PoHgSe2 [No. 12] was studied in MGGAC (remark: doubtful), where its average electron effective mass equals 0.41 m_e.

W substituting for Cr in CrN [I4/m] (1 in 12) was studied in PBEsol+DMFT, where its highest long-lived on-site d-electron moment in the paramagnetic (PM) phase equals 0.392 μ_B and its maximum equal-time d-shell moment equals 1.962 μ_B.

Within DFT (PBEsol), ScNiAl [P-62m] is found to have a calculated VBM–CBM gap of 0.00 eV.

YSi3 [No. 139] was studied in r2SCAN+D3(BJ), where its electronic density of states near the Fermi level (within about 0.4 eV) equals 0.343 states/eV per atom.